With rev-vdW-DF2, we obtain for NH2 adsorbed on bare C54-TiSi2(001) (coverage 0.64 per nm², intact) (remark: not checked against measurements; the thin slab distorts; the surface is metastable, as it has a lower form) an adsorption energy E_ads (negative = exothermic) of -3.73 eV. Calculations on the reaction O-H* + Hf(OiPr)4 → O-Hf(OiPr)3* + iPrOH (Hf(OiPr)4 = tetraisopropoxohafnium) on amorphous SiO2 with 4.1 OH per 100 Å² of surface (1.45 nm² surface unit cell, gas-phase pressure of 10 Pa) with transition-state theory on HSE06-D3(BJ)//r2SCAN+rVV10 (remark: r2SCAN+rVV10 missed its lab check on sticking probabilities; a lower path may exist; one patch of a glass that a learned potential made; the slab has a lower form) yield a log10 of the net turnover frequency in s⁻¹ at 150 °C, neglecting competing reactions of 4.1, a log10 of the net turnover frequency in s⁻¹ at 250 °C, neglecting competing reactions of 4.1, a log10 of the net turnover frequency in s⁻¹ at 350 °C, neglecting competing reactions of 4.0 and a log10 of the net turnover frequency in s⁻¹ at 450 °C, neglecting competing reactions of 3.8. Calculations on (Zn, Si)-codoped w-AlN with Zn on 16.7% and Si on 16.7% of cation sites (zero stress, single Al32Zn8Si8N48 SQS, homogeneous polarization switching via the nonpolar h-BN-like phase) with HSE06 on r2SCAN+rVV10 geometries (remark: not checked against measurements) yield an energy barrier for polarization reversal of 328.1 meV per formula unit. Calculations on the point defect B_i in B3 aluminum phosphide with r2SCAN with HSE06 band edges (remark: a lower state may be missing) yield a max. stable charge state q of 3 e and a q_min (lowest stable charge state) of -1 e. Calculations on Si(CH3)3(OH)* → Si(CH3)3* + OH* on Ru(0001) with optB88-vdW//rev-vdW-DF2 (remark: the same calculation in rev-vdW-DF2 missed its lab check) yield an ETS − EIS, with the adsorbed reactant as initial state of 1.14 eV and an ETS relative to the gas-phase reactant of 0.16 eV. Calculations on an O atom (bonded to 3 In; 2.86 Å from the defect) at an O vacancy holding one H (charge -1; as H on metal; the missing O was bonded to 3 In and 1 Ga; nearest metals Ga at 1.6 Å, In at 1.7 Å, In at 2.3 Å, In at 2.5 Å and Ga at 3.7 Å) in a-In–Ga–Zn–O with cation ratio In:Ga:Zn = 3:2:1 with HSE06 on r2SCAN geometries (remark: such values missed their lab check; a learned potential made the glass; it may ionize in a larger cell; metals trap two of the electrons, and in HSE06 such forms are almost never as stable as charge +1) yield a ¹⁷O C_Q of 6.02 MHz. Calculations on an O vacancy near the interface of HfO2/SiO2 on the Si(001) substrate (0.9 Å into the amorphous SiO2 from interface 4, the lower (001) face of Si against SiO2, at a site bonded to 2 Si, Fermi level at the VBM of Si, against O2 molecules) with r2SCAN (remark: one site in one model; not checked against measurements) yield an E_form(q = +1) of 6.50 eV and an E_form(q = 0) of 5.39 eV. Calculations on Al/Mo(111) adlayer system with atomic Al (slab cell with a surface area of 1.2 nm²) with RPBE//rev-vdW-DF2 (remark: not checked against measurements; lies above a mixture of thinner and denser layers in rev-vdW-DF2) yield an E_f per adsorbate at 2.5 nm⁻² (average, referenced to bulk Al) of -1.22 eV. Calculations on the reaction N(g) → N(surface) on N-covered Al(110) at a coverage of 1.1 N atoms/nm², starting from the clean surface (0.90 nm² slab cell) with RPBE//r2SCAN+rVV10 (remark: r2SCAN+rVV10 missed its lab check) yield an avg. reaction energy, zero to current coverage of -5.75 eV. With r2SCAN+rVV10, we obtain for the reaction SiMe2(tBu)(NMe2) → C8H20NSi* + H* (by C-H scission, on the surface's metal atoms; SiMe2(tBu)(NMe2) = (tert-butyl)(dimethylamino)dimethylsilane) on bare TiN(100) surface (in-plane cell area 1.16 nm²) (remark: this method missed its lab check on barriers) a reaction barrier from the adsorbed state of 1.83 eV and an apparent barrier (transition state vs. separated reactants) of 0.74 eV. With ωB97X-D3(BJ), we obtain for the transition state of the gas-phase reaction HfI4 + Si(OCH3)(OSiH3)3 → Hf(OSi(OSiH3)3)I3 + CH3I (singlet path; second reactant: a molecular model of a methoxy group; surface modeled: silica) (remark: another of the model's groups binds in the highest saddle, which may lie too low) a r_Hf–I (breaking bond) of 2.87 angstrom, a bond order (Mayer) of the Hf–I bond undergoing cleavage of 0.71, a r_C–O (breaking bond) of 2.20 angstrom, a bond order (Mayer) of the C–O bond undergoing cleavage of 0.21, a bond-forming Hf···O distance of 2.09 angstrom and a Mayer bond order of the forming Hf-O bond of 0.65. Calculations on the gas-phase reaction ZnCl(SH) → ZnCl + SH with a collision-limit estimate on r2SCAN-D4//PBE0-D3(BJ) (remark: not checked against measurements) yield an upper-bound log10 k(p→∞) at 200 °C, with k in s⁻¹ of -20.7, an upper-bound log10 k(p→∞) at 300 °C, with k in s⁻¹ of -14.1 and an upper-bound log10 k(p→∞) at 400 °C, with k in s⁻¹ of -9.5. Calculations on (Ca, Nb)-codoped w-GaN with Ca on 33.3% and Nb on 16.7% of cation sites (0 GPa, Ga24Ca16Nb8N48 quasirandom supercell, single configuration) with r2SCAN+rVV10 (remark: not checked against measurements; functionals disagree widely) yield a thickness-mode electromechanical coupling coefficient kt² of 10.6 %. Calculations on the gas-phase reaction Hf(OEt)4 → Hf(OEt)3 + OEt with ωB97M(2)//PBE0-D3(BJ) (remark: not checked against measurements) yield a BDE_298 of 487.3 kJ mol⁻¹. With rev-vdW-DF2, we obtain for SiBrI2 adsorbed on Si-terminated tetragonal WSi2(112) a shortest Si-W distance (adsorbate Si, surface W) of 2.49 angstrom, a shortest bond from adsorbate Si to surface Si of 2.79 angstrom, a shortest I-Si distance (adsorbate I, surface Si) of 2.76 angstrom, an intramolecular Br–Si bond length of the adsorbed species of 2.28 angstrom and a longest intra-adsorbate Si-I bond length of 2.71 angstrom. Calculations on the reaction Hf(CF3COO)3* + CF3COOH(g) → Hf(CF3COO)4* + H* (on O) at a top Hf atom (originally bonded to 5 O) on adsorbate-free amorphous HfO2 (1.19 nm² slab cell) with HSE06-D3(BJ)//r2SCAN+rVV10 (remark: not checked against measurements; a state may be metastable; crowded by its periodic images; one patch of a glass that a learned potential made) yield a ligand-uptake reaction energy of -1.10 eV. Calculations on a Ta atom (in C8H24N4Ta; bonded to 4 N, and to O of the surface) of reacted Ta(NMe2)5 (split into C8H24N4Ta (on Al and O) and C2H6N (on Al)) on pristine (0001) facet of α-phase Al2O3 (adsorbed at an areal density of 0.73/nm²) with r2SCAN ΔSCF on r2SCAN+rVV10 geometries (remark: not checked against measurements; other products may be lower; less sure for a transition metal in a compound) yield an initial-state part of the Ta 4f7/2 shift (relative to Ta bonded to 5 N in gaseous Ta(NMe2)5) of 2.45 eV. Calculations on hydrogen interstitial in low-density a-InGaZnO4 with a density of 5.53 g cm⁻³ (-1 charge state, H–In bond lengths 1.87 Å and 2.16 Å, shortest H···O distance 2.59 Å) with r2SCAN (remark: a learned potential made the glass; this method's wavenumbers just missed their lab check) yield a highest harmonic wavenumber of H of 1316 cm-1 and a QTAIM charge of H of -0.46 e. Calculations on the point defect Si_i in rutile tin dioxide in P42/mnm with r2SCAN yield a closest silicon–oxygen distance, charge state +4 of 1.72 angstrom and a closest silicon–oxygen distance, charge state +3 of 1.73 angstrom. Calculations on Hf0.75Zr0.25O2 (polar orthorhombic Pca2₁) doped with Sc on 6.25% of the cation sublattice and charge-balanced by vacancies on 1.56% of O sites (0 GPa, Hf23Zr7Sc2O63 quasirandom supercell, single configuration) with r2SCAN+rVV10 (remark: not checked against measurements) yield a calculated Eg (counting any defect levels) of 3.92 eV. With r2SCAN, we obtain for H_i-C_Si in 4H-silicon carbide (Si_h site, net magnetic moment 0 μB at q = +1 and 1 μB at q = 0, not the lowest-energy form but a metastable one at q = +1) (remark: such values missed their lab check) an energy released on relaxing charge state +1 from the equilibrium geometry of charge state 0 to its own of 0.32 eV, a Huang–Rhys factor in charge state +1, starting from the geometry of charge state 0 of 3.7, a ħω_eff, charge state q = +1, along the +1/0 configuration coordinate of 78 meV, an energy released on relaxing charge state 0 from the equilibrium geometry of charge state +1 to its own of 0.31 eV, a Huang–Rhys factor in charge state 0, starting from the geometry of charge state +1 of 3.7 and a ħω_eff, charge state q = 0, along the +1/0 configuration coordinate of 76 meV. With HISS, we obtain for the point defect Ir_Si in beta-silicon nitride (spin state with total moment 0 μB for defect charge -3 and 1 μB for defect charge -4) (remark: a lower electronic state was found; an unsure charge correction; such values missed their lab check) a PL band width W(0 K) for hole capture by the -4 state of 0.51 eV. Calculations on one added water molecule (whole or as two hydroxyls) in amorphous In-Ga-Zn oxide (In:Ga:Zn = 5:1:3) (mean over sites beside voids, Fermi level at the conduction band minimum, against water vapour) with HISS (remark: a learned potential made the glass; not checked against measurements, and a related check on crystals missed; without dispersion) yield a formation energy (charge 0, as two hydroxyls) of -1.24 eV and a formation energy (charge 0, as a whole molecule) of -0.23 eV. Calculations on a Si atom (bonded to 3 O at 1.60 to 1.62 Å and 1 N at 1.72 Å; 0.9 Å into the amorphous SiO2 from the interface) in a stack of nitrided SiO2 on Si0.75Ge0.25(110) strained to Si with PBEsol ΔSCF on HSE06 geometries (remark: atoms' shifts narrowly missed their lab check; one small model of the interface; the frozen core made Si's shifts 12% too large in test molecules; includes this model's interface dipole) yield a ΔBE(Si 2p) vs. the Si0.75Ge0.25 interior mean of 2.65 eV, a Si 2p core-level shift in the initial-state approximation, referenced to the mean line inside the Si0.75Ge0.25 of 1.01 eV and an electronic relaxation contribution to the Si 2p BE shift from the average over interior silicon atoms of the Si0.75Ge0.25 of 1.64 eV. Calculations on the decomposition of adsorbed cyclo[C(CH2CH3)(SiH)CHCHCHCH] to adsorbed cyclo[C(CH2CH3)(Si)CHCHCHCH] and adsorbed H on Si-terminated IrSi(011) (cell axes b < a < c) with RPBE//rev-vdW-DF2 (remark: not checked against measurements) yield a ΔE of reaction with adsorbates at infinite separation of -0.02 eV. Calculations on Ge on Si's site next to interstitial C in diamond cubic Si in Fd-3m (charge 0, Cs symmetry, local vibrational mode: the 2nd highest of 2, mainly a stretch of Si-C) with r2SCAN yield a Δω_harm (¹²C→¹³C at defect C) of -27.7 cm-1 and an isotopic shift Δν in the harmonic approximation (³⁰Si relative to ²⁸Si at a site 1.73 Å from the C of the defect) of -7.0 cm-1. With HSE06-D3(BJ)//r2SCAN+rVV10, we obtain for the reaction O-H* + HfCl4 → O-HfCl3* + HCl on wz-CoO(0001) with 5.7 bridging OH nm⁻², as a model of the native oxide on cobalt (in-plane cell area 1.40 nm²) (remark: r2SCAN+rVV10 missed its lab check on barriers; includes a rearrangement of the surface; other bonds change too; the products lie above the transition state; the saddle covers only an earlier part of the step; the saddle covers only part of the step) a reaction barrier from the adsorbed state of 0.60 eV. With r2SCAN, we obtain for an In atom (bonded to 6 O; 3.93 Å from the defect) at an O vacancy (charge +2; the missing O was bonded to 2 In, 1 Ga and 1 Zn; nearest metals Zn at 2.0 Å, In at 2.2 Å, Ga at 2.3 Å, In at 2.6 Å and Zn at 3.1 Å) in a-In–Ga–Zn–O with cation ratio In:Ga:Zn = 4:2:3 (remark: not checked against measurements; a learned potential made the glass; without the cell's charged background, about 0.2 eV higher per unit of positive charge; with the core hole its sign may differ) an initial-state In 1s core-level shift (CLS) from the mean In binding energy in the defect-free film of -0.22 eV and an initial-state In 1s core-level binding energy shift relative to the same atom in the defect-free structure of 0.00 eV. Calculations on the dissociation of gaseous InF3(CO) into InF3 and CO with B2GP-PLYP-D3(BJ)//ωB97X-D3(BJ) (remark: not checked against measurements) yield a dissociation energy at 0 K of 0.52 eV. With PBE0-D3(BJ)//ωB97X-D3(BJ), we obtain for e + SbO2Br → Br + SbO2+ + 2e (dissociative ionization, gas phase) (remark: not checked against measurements; a ground state's spin is unsure) a thermodynamic threshold energy at 0 K of 12.00 eV. With HSE06 (relaxed in HSE06), we obtain for amorphous gallium zinc oxide (Ga:Zn = 2:1 in atomic ratio) with interstitial oxygen (site that forms a peroxide in charge state 0, with one O bonded to Ga at 1.94 and 1.96 Å and the other to Ga at 1.89 Å and Zn at 2.33 Å) (remark: a learned potential made the glass; not checked against measurements, and a related check on crystals missed; one site in one model) an effective electron correlation energy (U) of 0.03 eV. With ωB97M-V//ωB97X-D3(BJ), we obtain for F atom loss from gaseous CH2FCHF to form CH2FCH (parent molecule: 1,2-difluoroethyl radical) (remark: not checked against measurements; a ground state's spin is unsure) a dissociation energy at 0 K of 5.26 eV.